First-principles data

With harmonic transition-state theory on rev-vdW-DF2, we obtain for the surface reaction SiH₂Cl_ads → SiH₂_ads + Cl_ads on single-crystal Mo(111) (remark: this method missed its lab check on barriers; no saddle was found on the path) a log10 of the backward rate constant in site⁻¹ s⁻¹ at 300 °C and unit coverages of 6.1.

With harmonic transition-state theory on RPBE//rev-vdW-DF2, we obtain for the process Al(acac)I_ad → AlI_ad + acac_ad on CoAl(110) (mixed Al/Co termination) (acac: acetylacetonate) (remark: the saddle has no imaginary mode on a rigid slab; DFT didn't follow the whole path) a log10 of the backward rate constant in site⁻¹ s⁻¹ at 300 °C and unit coverages of 8.9.

Calculations on the elementary step CH₃CH₂CH₃* → CH₃CH₂CH₂* + H* on the Si-terminated (011) surface of PtSi (axes b < a < c) with harmonic transition-state theory on RPBE//rev-vdW-DF2 yield a log10 of the backward rate constant in site⁻¹ s⁻¹ at 300 °C and unit coverages of -7.7 and a log10 of the fraction of gas-phase collisions with the surface that lead to reaction at 300 °C of -17.0.

With harmonic transition-state theory on RPBE//rev-vdW-DF2, we obtain for Zn(C₂H₅)Cl(a) → ZnCl(a) + C₂H₅(a) on the nickel (111) surface (remark: only an estimate, as no saddle converged; a reactant or product has no intact minimum) a log10 of the backward rate constant in site⁻¹ s⁻¹ at 300 °C and unit coverages of 5.1.

Calculations on Al(CH₃)₃Cl(a) → Al(CH₃)₂Cl(a) + CH₃(a) on the tungsten (110) surface with harmonic transition-state theory on r²SCAN+rVV10//rev-vdW-DF2 (remark: the same calculation in rev-vdW-DF2 missed its lab check on barriers; the barrier may be far too high, as the path may not begin at the reactant's lowest pose; the path may not begin at the reactant's pose) yield a log10 of the backward rate constant in site⁻¹ s⁻¹ at 300 °C and unit coverages of -4.3.

Calculations on the reaction Mo(CH3C(CH2)(CH3)N)* → Mo* + CH3C(CH2)(CH3)N* on Si-terminated tetragonal MoSi2(112) with harmonic transition-state theory on r²SCAN+rVV10//rev-vdW-DF2 (remark: the same calculation in rev-vdW-DF2 missed its lab check on barriers; the surface itself rearranges; no saddle, and the path may rise further) yield a log10 of the backward rate constant in site⁻¹ s⁻¹ at 300 °C and unit coverages of 5.6.

With harmonic transition-state theory on RPBE//rev-vdW-DF2, we obtain for O₂ dissociation (O₂* → 2 O*) on Ru(0001) with 1.9 preadsorbed acac ligands per nm² (1.59 nm² cell, acac: acetylacetonate) (remark: no saddle, as the path falls straight to the products) a log10 of the backward rate constant in site⁻¹ s⁻¹ at 300 °C and unit coverages of -14.1.

Calculations on the reaction Ti(C2H5)CpCl2* + H* → TiCpCl2* + C2H6* on Al-terminated γ-TiAl(110) with harmonic transition-state theory on r²SCAN+rVV10//rev-vdW-DF2 (remark: the same calculation in rev-vdW-DF2 missed its lab check on barriers; the energy of spin polarization is rev-vdW-DF2's; the barrier may be far too high, as the path may not begin at the reactant's lowest pose; the slab's lower magnetic state isn't used) yield a log10 of the backward rate constant in site⁻¹ s⁻¹ at 300 °C and unit coverages of -7.6.

Calculations on the cleavage of adsorbed SiClI₂ into adsorbed SiClI and one I adatom on the Si-terminated (021) face of TiSi₂ in the C49 structure (lattice constants ordered a < c < b) with harmonic transition-state theory on r²SCAN+rVV10//rev-vdW-DF2 (remark: the same calculation in rev-vdW-DF2 missed its lab check on barriers; the barrier may be far too high, as the path may not begin at the reactant's lowest pose) yield a log10 of the backward rate constant in site⁻¹ s⁻¹ at 300 °C and unit coverages of 2.6.

With harmonic transition-state theory on rev-vdW-DF2, we obtain for the reaction Ta(CH3)3Cl2* + Al(CH3)2Cl* → Ta(CH3)3Cl* + Al(CH3)2Cl2* on Al-terminated Al3Ta(110) (remark: this method missed its lab check on barriers; only an estimate, as no saddle converged; further bonds break past the saddle) a log10 of the backward rate constant in site⁻¹ s⁻¹ at 300 °C and unit coverages of -7.6.

Calculations on the surface reaction BH₂I_ads → BHI_ads + H_ads on single-crystal Cu(111) with harmonic transition-state theory on RPBE//rev-vdW-DF2 (remark: only an estimate, as no saddle converged; a reactant or product has no intact minimum) yield a log10 of the backward rate constant in site⁻¹ s⁻¹ at 300 °C and unit coverages of 9.4.

With harmonic transition-state theory on optB88-vdW//rev-vdW-DF2, we obtain for the surface reaction Al(C₂H₅)₂I_ads → Al(C₂H₅)₂_ads + I_ads on Al₃Sc(111), Al/Sc termination (remark: the same calculation in rev-vdW-DF2 missed its lab check on barriers; no saddle, as the path falls straight to the products) a log10 of the backward rate constant in site⁻¹ s⁻¹ at 300 °C and unit coverages of 11.3 and a log10 of the fraction of gas-phase collisions with the surface that lead to reaction at 300 °C of 0.0.

Calculations on bond cleavage in Mo(NH₃)I* yielding Mo(NH₂)I* and H* on the Mo/N-terminated (001) facet of β-phase Mo₂N with harmonic transition-state theory on r²SCAN+rVV10//rev-vdW-DF2 (remark: the same calculation in rev-vdW-DF2 missed its lab check on barriers; the program warned about an electronic state) yield a log10 of the backward rate constant in site⁻¹ s⁻¹ at 300 °C and unit coverages of -2.8.

Calculations on the reaction SiI* + H* → HI* + Si* on Si-terminated IrSi(011) (axes b < a < c) with harmonic transition-state theory on r²SCAN+rVV10//rev-vdW-DF2 (remark: the same calculation in rev-vdW-DF2 missed its lab check on barriers; no saddle, and the path may rise further) yield a log10 of the backward rate constant in site⁻¹ s⁻¹ at 300 °C and unit coverages of 13.1.

With harmonic transition-state theory on r²SCAN+rVV10//rev-vdW-DF2, we obtain for the reaction NbI5* + SiI3* → NbI4* + SiI4* on Si-terminated NbSi2(10-12) (remark: the same calculation in rev-vdW-DF2 missed its lab check on barriers; the surface itself rearranges; close to its periodic image, so may depend on the cell's size; further bonds break past the saddle) a log10 of the backward rate constant in site⁻¹ s⁻¹ at 300 °C and unit coverages of 6.7.

Calculations on the reaction cyclo[CH₂CH₂CH₂CH₂CH₂]* → cyclo[CH₂CH₂CH₂CH₂CH]* + H* on Al-terminated RuAl(100) with harmonic transition-state theory on RPBE//rev-vdW-DF2 yield a log10 of the backward rate constant in site⁻¹ s⁻¹ at 300 °C and unit coverages of 0.7 and a log10 of the fraction of gas-phase collisions with the surface that lead to reaction at 300 °C of -17.9.